crystal	space group	theory	result
AgScW₂O₈	C2/c, no. 15	r2SCAN+SOC	VB spin splitting 0.00 meV; linear spin-splitting coefficient for holes 0.00 eV Å; conduction band spin-splitting energy 0.00 meV; spin-splitting parameter α of the conduction band 0.00 eV Å
Ca₁₁InP₉	Iba2, no. 45	r2SCAN+SOC	VB spin splitting 0.00 meV; conduction band spin-splitting energy 4 meV
Ag₂Sb₂S₅	P1̄, no. 2	r2SCAN+SOC	VB spin splitting 0.00 meV; linear spin-splitting coefficient for holes 0.00 eV Å; conduction band spin-splitting energy 0.00 meV; spin-splitting parameter α of the conduction band 0.00 eV Å
hexagonal LiCdBO₃	-	r2SCAN+SOC	VB spin splitting 0.00 meV; conduction band spin-splitting energy 0.00 meV
YAlTeO₆	P3̄1c, no. 163	r2SCAN+SOC	VB spin splitting 0.00 meV; linear spin-splitting coefficient for holes 0.00 eV Å; conduction band spin-splitting energy 0.00 meV; spin-splitting parameter α of the conduction band 0.00 eV Å
GaSnO₂F	P4mm, no. 99	r2SCAN+SOC	VB spin splitting 0.00 meV; linear spin-splitting coefficient for holes 0.05 eV Å; conduction band spin-splitting energy 0.00 meV
MgBrCl	P2₁/m, no. 11	r2SCAN+SOC	VB spin splitting 0.00 meV; linear spin-splitting coefficient for holes 0.00 eV Å; conduction band spin-splitting energy 0.00 meV; spin-splitting parameter α of the conduction band 0.00 eV Å
Ca3AlN3	P21/c	r2SCAN+SOC	VB spin splitting 0.00 meV; linear spin-splitting coefficient for holes 0.00 eV Å; conduction band spin-splitting energy 0.00 meV; spin-splitting parameter α of the conduction band 0.00 eV Å
RbSrBrCl2	P4/mbm	r2SCAN+SOC	VB spin splitting 0.00 meV; linear spin-splitting coefficient for holes 0.00 eV Å; conduction band spin-splitting energy 0.00 meV; spin-splitting parameter α of the conduction band 0.00 eV Å
Ba4GeP4	P42/nmc	r2SCAN+SOC	VB spin splitting 0.00 meV; linear spin-splitting coefficient for holes 0.00 eV Å; conduction band spin-splitting energy 0.00 meV; spin-splitting parameter α of the conduction band 0.00 eV Å
RbNbB₂O₆	Pmn2₁, no. 31	r2SCAN+SOC	VB spin splitting 0.00 meV; conduction band spin-splitting energy 6 meV; spin-splitting parameter α of the conduction band 0.09 eV Å
CsRbGeO₂Se	C2/m, no. 12	r2SCAN+SOC	VB spin splitting 0.00 meV; linear spin-splitting coefficient for holes 0.00 eV Å; conduction band spin-splitting energy 0.00 meV; spin-splitting parameter α of the conduction band 0.00 eV Å
BaPb₃S₄	Cmmm, no. 65	r2SCAN+SOC	VB spin splitting 0.00 meV; linear spin-splitting coefficient for holes 0.00 eV Å; conduction band spin-splitting energy 0.00 meV; spin-splitting parameter α of the conduction band 0.00 eV Å
glaserite-type Rb₃Lu(PO₄)₂	-	r2SCAN+SOC	VB spin splitting 0.00 meV; linear spin-splitting coefficient for holes 0.00 eV Å; conduction band spin-splitting energy 0.00 meV; spin-splitting parameter α of the conduction band 0.00 eV Å
CsSbTeO6	Imma	r2SCAN+SOC	VB spin splitting 0.00 meV; linear spin-splitting coefficient for holes 0.00 eV Å; conduction band spin-splitting energy 0.00 meV; spin-splitting parameter α of the conduction band 0.00 eV Å
CsNaZnCl₄	P2₁/m, no. 11	r2SCAN+SOC	VB spin splitting 0.00 meV; linear spin-splitting coefficient for holes 0.00 eV Å; conduction band spin-splitting energy 0.00 meV; spin-splitting parameter α of the conduction band 0.00 eV Å
Rb₂AgYCl₆	P2₁/c, no. 14	r2SCAN+SOC	VB spin splitting 0.00 meV; linear spin-splitting coefficient for holes 0.00 eV Å; conduction band spin-splitting energy 0.00 meV; spin-splitting parameter α of the conduction band 0.00 eV Å
AuIrS₂	P2/c, no. 13	r2SCAN+SOC	VB spin splitting 0.00 meV; linear spin-splitting coefficient for holes 0.00 eV Å; conduction band spin-splitting energy 0.00 meV; spin-splitting parameter α of the conduction band 0.00 eV Å
RbHg₃Cl₇	C2/m, no. 12	r2SCAN+SOC	VB spin splitting 0.00 meV; linear spin-splitting coefficient for holes 0.00 eV Å; conduction band spin-splitting energy 0.00 meV; spin-splitting parameter α of the conduction band 0.00 eV Å
KBi	P2₁/c, no. 14	r2SCAN+SOC	VB spin splitting 0.00 meV; linear spin-splitting coefficient for holes 0.00 eV Å; conduction band spin-splitting energy 0.00 meV; spin-splitting parameter α of the conduction band 0.00 eV Å
K₃SnF₇	Cm, no. 8	r2SCAN+SOC	VB spin splitting 0.00 meV; conduction band spin-splitting energy 0.00 meV
C₁₃H₁₉BO₃	P1̄, no. 2	r2SCAN+SOC	VB spin splitting 0.00 meV; linear spin-splitting coefficient for holes 0.00 eV Å; conduction band spin-splitting energy 0.00 meV; spin-splitting parameter α of the conduction band 0.00 eV Å
Cs3Hg2Cl2F5	I4/mmm	r2SCAN+SOC	VB spin splitting 0.00 meV; linear spin-splitting coefficient for holes 0.00 eV Å; conduction band spin-splitting energy 0.00 meV; spin-splitting parameter α of the conduction band 0.00 eV Å
β-GaS	-	r2SCAN+SOC	VB spin splitting 0.00 meV; linear spin-splitting coefficient for holes 0.00 eV Å; conduction band spin-splitting energy 0.00 meV; spin-splitting parameter α of the conduction band 0.00 eV Å
Ba₄BiTe₂Br	I4/mmm, no. 139	r2SCAN+SOC	VB spin splitting 0.00 meV; linear spin-splitting coefficient for holes 0.00 eV Å; conduction band spin-splitting energy 0.00 meV; spin-splitting parameter α of the conduction band 0.00 eV Å
Mg₃Al₂Si₃O₁₂	Ia3̄d, no. 230	r2SCAN+SOC	VB spin splitting 0.00 meV; linear spin-splitting coefficient for holes 0.00 eV Å; conduction band spin-splitting energy 0.00 meV; spin-splitting parameter α of the conduction band 0.00 eV Å
C₂H₆CuISe	P2₁/c, no. 14	r2SCAN+SOC	VB spin splitting 0.00 meV; linear spin-splitting coefficient for holes 0.00 eV Å; conduction band spin-splitting energy 0.00 meV; spin-splitting parameter α of the conduction band 0.00 eV Å
Rb₂NiAs₂	Cmcm, no. 63	r2SCAN+SOC	VB spin splitting 0.00 meV; linear spin-splitting coefficient for holes 0.00 eV Å; conduction band spin-splitting energy 0.00 meV; spin-splitting parameter α of the conduction band 0.00 eV Å
C₁₄H₈O₂	P2₁/c, no. 14	r2SCAN+SOC	VB spin splitting 0.00 meV; linear spin-splitting coefficient for holes 0.00 eV Å; conduction band spin-splitting energy 0.00 meV; spin-splitting parameter α of the conduction band 0.00 eV Å
Rb₃TlO₃	C2/m, no. 12	r2SCAN+SOC	VB spin splitting 0.00 meV; linear spin-splitting coefficient for holes 0.00 eV Å; conduction band spin-splitting energy 0.00 meV; spin-splitting parameter α of the conduction band 0.00 eV Å
Cs₂RbLaF₆	P2₁/c, no. 14	r2SCAN+SOC	VB spin splitting 0.00 meV; linear spin-splitting coefficient for holes 0.00 eV Å; conduction band spin-splitting energy 0.00 meV; spin-splitting parameter α of the conduction band 0.00 eV Å
Sr₇Ca₂Al₃O₁₂F₃	P1, no. 1	r2SCAN+SOC	VB spin splitting 0.00 meV; conduction band spin-splitting energy 0.00 meV